compound & space group & theory & surface energy [J m⁻²] \\
\hline
(001)-oriented Al2Ni8Si surface & P4/mmm, no. 123 & DFT (r2SCAN) & 2.32 \\
(01-13)-oriented AlBPN surface & P3m1, no. 156 & DFT (r2SCAN) & 1.67 \\